Computed values

Q: What does DD-r2SCANH give for a sulfur dopant on a chlorine site in ZrRb₂ClBr₅ (I4mm) (1 out of 4)?
A: The total spin magnetic moment of the cell is 1 Bohr magnetons and the maximum atom-resolved spin moment is 0.512 Bohr magnetons.

Task: estimate the LDA result for a neutral germanium self-interstitial in Sn₃GeO₈ (Cm) (36-atom supercell) (remark: doubtful: a label or description may not fit the structure that was computed).
Answer: total spin magnetic moment of the cell 0.000 Bohr magnetons and maximum atom-resolved spin moment 0.000 Bohr magnetons

Task: estimate the rVV10 result for a neutral missing indium atom (next to 1 In and 3 Se) in GaIn₂Se₃ (C2/m) (36-atom supercell).
Answer: total spin magnetic moment of the cell 1 Bohr magnetons and maximum atom-resolved spin moment 0.359 Bohr magnetons

Q: What does HSE06 give for Sb substituting for Te (site 2 of 2) in Cd3SeTe2 (P63mc) (1 in 12) (remark: doubtful: a missing or small moment may come from starting with too little spin, or none)?
A: The total spin magnetic moment of the cell is 0.000 Bohr magnetons and the maximum atom-resolved spin moment is 0.000 Bohr magnetons.

Task: estimate the LDA result for a neutral As vacancy (site 1 of 2) in Ga2Al2PAs3 (Amm2) (32-atom cell) (remark: doubtful).
Answer: total spin magnetic moment of the cell 0.317 Bohr magnetons and maximum atom-resolved spin moment 0.032 Bohr magnetons

Q: What does PBEsol give for Hg substituting for Li (7-fold site) in Li3CeSb2 (P-3m1) (1 in 27) (remark: doubtful: the moment doesn't fit the electron count, so bands are partly filled on this k-mesh)?
A: The total spin magnetic moment of the cell is 8.739 Bohr magnetons and the maximum atom-resolved spin moment is 0.912 Bohr magnetons.

Task: estimate the LDA result for a germanium dopant on a gallium site in GaZn₂AgSe₄ (Pm) (1 out of 4) (remark: doubtful: the moment doesn't fit the electron count, so bands are partly filled on this k-mesh).
Answer: total spin magnetic moment of the cell 0.782 Bohr magnetons and maximum atom-resolved spin moment 0.131 Bohr magnetons

Task: estimate the r2SCAN result for a neutral missing tantalum atom in TaRb₂SCl₅ (I4mm) (36-atom supercell).
Answer: total spin magnetic moment of the cell 1 Bohr magnetons and maximum atom-resolved spin moment 0.421 Bohr magnetons

Task: estimate the HSE06 result for V substituting for Te in a sheet of Ti2TeSe6 (1 in 5).
Answer: total spin magnetic moment of the cell 1 Bohr magnetons and maximum atom-resolved spin moment 1.321 Bohr magnetons

Q: What does r2SCAN+D3(BJ) give for neutral antisite cadmium on the sodium sublattice (site 2 of 2) in SnCdNa₂Cl₆ (R3) (30-atom supercell)?
A: The total spin magnetic moment of the cell is 1 Bohr magnetons and the maximum atom-resolved spin moment is 0.416 Bohr magnetons.

Task: estimate the EV93 result for an arsenic dopant on an oxygen site (4-fold site) in VMgO₃ (Cmcm) (1 out of 18).
Answer: total spin magnetic moment of the cell 4.992 Bohr magnetons and maximum atom-resolved spin moment 1.009 Bohr magnetons

Task: estimate the r2SCAN result for a sodium dopant on a barium site in SrBa₂TeO₆ (R3̄) (1 out of 8).
Answer: total spin magnetic moment of the cell 1 Bohr magnetons and maximum atom-resolved spin moment 0.057 Bohr magnetons

Q: What does SCAN+rVV10 give for the neutral copper interstitial in GaPO₂S₂ (P1) (36-atom supercell)?
A: The total spin magnetic moment of the cell is 0.999 Bohr magnetons and the maximum atom-resolved spin moment is 0.322 Bohr magnetons.

Task: estimate the rVV10 result for Fe substituting for Mo (next to 1 S, 2 Se and 3 Te) in Mo3S2SeTe3 (Cm) (1 in 15).
Answer: total spin magnetic moment of the cell 2 Bohr magnetons and maximum atom-resolved spin moment 1.407 Bohr magnetons

Q: What does MGGAC give for Fe substituting for Nb in LiNbO2 (P63/mmc) (1 in 8)?
A: The total spin magnetic moment of the cell is 3.003 Bohr magnetons and the maximum atom-resolved spin moment is 3.379 Bohr magnetons.

Task: estimate the LDA result for an aluminum dopant on a titanium site in TiCu₂Ag₂S₄ (I4̄2m) (1 out of 4) (remark: doubtful: the moment doesn't fit the electron count, so bands are partly filled on this k-mesh).
Answer: total spin magnetic moment of the cell 0.507 Bohr magnetons and maximum atom-resolved spin moment 0.044 Bohr magnetons

Q: What does r2SCAN+rVV10 give for a zinc dopant on a gallium site in Al₂GaBN₄ (I4̄) (1 out of 5)?
A: The total spin magnetic moment of the cell is 1 Bohr magnetons and the maximum atom-resolved spin moment is 0.113 Bohr magnetons.

Q: What does r2SCAN+D3(BJ) give for a rhodium dopant on a titanium site in rutile (titanium(IV) oxide) (1 out of 16)?
A: The total spin magnetic moment of the cell is 1 Bohr magnetons and the maximum atom-resolved spin moment is 0.537 Bohr magnetons.

Task: estimate the PBEsol result for a manganese dopant on a cobalt site (next to 2 Si and 6 V) in CoVSi (R3̄m) (12.5% Mn doping) (remark: doubtful).
Answer: total spin magnetic moment of the cell 0.146 Bohr magnetons and maximum atom-resolved spin moment 0.017 Bohr magnetons

Task: estimate the r2SCAN result for a neutral Pb-on-Cl antisite in RbPbSbCl6 (P312) (27-atom cell).
Answer: total spin magnetic moment of the cell 0.999 Bohr magnetons and maximum atom-resolved spin moment 0.314 Bohr magnetons

Task: estimate the r2SCAN+rVV10 result for a nitrogen dopant on a carbon site (site 6 of 8) in TiSi₇C₈ (Cm) (1 out of 16) (remark: doubtful: the moment doesn't fit the electron count, so bands are partly filled on this k-mesh).
Answer: total spin magnetic moment of the cell 0.826 Bohr magnetons and maximum atom-resolved spin moment 0.254 Bohr magnetons

Task: estimate the vdW-DF2 result for a nickel dopant on an aluminum site in rhombohedral lanthanum aluminium oxide (7.14% Ni doping).
Answer: total spin magnetic moment of the cell 0.999 Bohr magnetons and maximum atom-resolved spin moment 0.766 Bohr magnetons

Task: estimate the r2SCAN+rVV10 result for a nickel dopant on a germanium site in orthorhombic copper metagermanate (1 out of 6) (remark: not the ground state; doubtful).
Answer: total spin magnetic moment of the cell 2 Bohr magnetons and maximum atom-resolved spin moment 1.834 Bohr magnetons

Q: What does r2SCAN+rVV10 give for a neutral nitrogen self-interstitial in GaIn₃N₄ (P4̄m2) (32-atom supercell)?
A: The total spin magnetic moment of the cell is 1.074 Bohr magnetons and the maximum atom-resolved spin moment is 0.274 Bohr magnetons.

Task: estimate the LDA result for a neutral H interstitial in Al4N3P (Cmc21) (48-atom cell).
Answer: total spin magnetic moment of the cell 0.998 Bohr magnetons and maximum atom-resolved spin moment 0.350 Bohr magnetons

Task: estimate the r2SCAN+D3(BJ) result for a neutral missing strontium atom in SrBaNCl (R3m) (28-atom supercell).
Answer: total spin magnetic moment of the cell 2 Bohr magnetons and maximum atom-resolved spin moment 0.611 Bohr magnetons

Q: What does r2SCAN give for a tin dopant on a scandium site in a sheet of scandium thiophosphate (1 out of 6)?
A: The total spin magnetic moment of the cell is 1 Bohr magnetons and the maximum atom-resolved spin moment is 0.215 Bohr magnetons.

Q: What does PBEsol give for a germanium dopant on a niobium site in palmierite-type Nb₂Ba₃O₈ (R3̄m) (1 out of 4)?
A: The total spin magnetic moment of the cell is 1 Bohr magnetons and the maximum atom-resolved spin moment is 0.299 Bohr magnetons.

Task: estimate the r2SCAN result for a neutral O vacancy (site 1 of 2) in LiFeTi2O6 (R3) (40-atom cell) (remark: not the ground state).
Answer: total spin magnetic moment of the cell 18 Bohr magnetons and maximum atom-resolved spin moment 3.979 Bohr magnetons

Q: What does r2SCAN+D3(BJ) give for a phosphorus dopant on an oxygen site in dilithium oxide (Pnma) (6.25% P doping)?
A: The total spin magnetic moment of the cell is 1 Bohr magnetons and the maximum atom-resolved spin moment is 0.329 Bohr magnetons.

Q: What does HSE12s give for Mg substituting for Ga (next to 1 P and 3 Sb) in InGa3P3Sb (P3m1) (1 in 12) (remark: doubtful)?
A: The total spin magnetic moment of the cell is 0.000 Bohr magnetons and the maximum atom-resolved spin moment is 0.000 Bohr magnetons.

Q: What does PBEsol give for a tin dopant on a tungsten site (next to 6 Te) in Mo₂W₂STe₇ (P3m1) (1 out of 6) (remark: doubtful: the moment doesn't fit the electron count, so bands are partly filled on this k-mesh)?
A: The total spin magnetic moment of the cell is 0.904 Bohr magnetons and the maximum atom-resolved spin moment is 0.352 Bohr magnetons.